Calculated properties

intermetallic Ca<sub>4</sub>Pd<sub>3</sub>Ga in Pmm2, orthorhombic by DFT-r2SCAN -> small-sphere absorption in water over the 400–700 nm range 31 μm²/μm³, small-sphere absorption in water over the 700–1350 nm range 6.5 μm²/μm³
YScPtGa in Amm2 by DFT-r2SCAN -> small-sphere absorption in water over the 400–700 nm range 22 μm²/μm³, small-sphere absorption in water over the 700–1350 nm range 5.4 μm²/μm³
ScNiRu<sub>2</sub>C (scandium nickel ruthenium carbide) in P4/mmm, tetragonal by DFT-r2SCAN -> small-sphere absorption in water over the 400–700 nm range 9.4 μm²/μm³, small-sphere absorption in water over the 700–1350 nm range 3.6 μm²/μm³
Ni3PtAl4 in R3 by DFT-r2SCAN -> small-sphere absorption in water over the 400–700 nm range 12 μm²/μm³, small-sphere absorption in water over the 700–1350 nm range 5.1 μm²/μm³
intermetallic FeRhIr<sub>4</sub> in Pmmm, orthorhombic by DFT-r2SCAN -> small-sphere absorption in water over the 400–700 nm range 7.4 μm²/μm³, small-sphere absorption in water over the 700–1350 nm range 2.0 μm²/μm³
MgFeGe in P4/nmm by DFT-r2SCAN -> small-sphere absorption in water over the 400–700 nm range 17 μm²/μm³, small-sphere absorption in water over the 700–1350 nm range 6.8 μm²/μm³
intermetallic Ti<sub>3</sub>NbMn in C2/m, monoclinic by DFT-r2SCAN -> small-sphere absorption in water over the 400–700 nm range 10 μm²/μm³, small-sphere absorption in water over the 700–1350 nm range 3.9 μm²/μm³
PrPdSb (praseodymium palladium antimonide) in P6<sub>3</sub>/mmc, hexagonal by DFT-r2SCAN -> small-sphere absorption in water over the 400–700 nm range 15 μm²/μm³, small-sphere absorption in water over the 700–1350 nm range 3.3 μm²/μm³
Pt7ZnSi2 in I4/mmm by DFT-r2SCAN -> small-sphere absorption in water over the 400–700 nm range 15 μm²/μm³, small-sphere absorption in water over the 700–1350 nm range 3.8 μm²/μm³
Ag<sub>2</sub>AuSiTe<sub>4</sub> in I-42m, tetragonal by r2SCAN+rVV10 -> small-sphere absorption in water over the 400–700 nm range 10 μm²/μm³, small-sphere absorption in water over the 700–1350 nm range 10 μm²/μm³
intermetallic Ca<sub>2</sub>Ag<sub>3</sub>Ga<sub>2</sub> in C2/m, monoclinic by DFT-r2SCAN -> small-sphere absorption in water over the 400–700 nm range 25 μm²/μm³, small-sphere absorption in water over the 700–1350 nm range 4.1 μm²/μm³
intermetallic SrPd<sub>2</sub>GaAl in P4/nmm, tetragonal by DFT-r2SCAN -> small-sphere absorption in water over the 400–700 nm range 37 μm²/μm³, small-sphere absorption in water over the 700–1350 nm range 3.3 μm²/μm³